Compound  Space group  Functional  O 2p orbital occupancy per atom  Occupied O 2p band centre relative to the VBM [eV]
AgGaO2 (silver gallium oxide)  R3m  r2SCAN  5.0  -2.86